First-principles data

Q: What does r2SCAN + spin-orbit coupling give for electrons in InSb2S4Cl in C2/m?
A: The thermoelectric power at 600 K and a carrier density of 1e+18 cm⁻³ is -586 uV/K, the thermoelectric power at 600 K and a carrier density of 1e+19 cm⁻³ is -388 uV/K, the thermoelectric power at 600 K and a carrier density of 1e+20 cm⁻³ is -190 uV/K and the thermoelectric power at 600 K and a carrier density of 1e+21 cm⁻³ is -43 uV/K.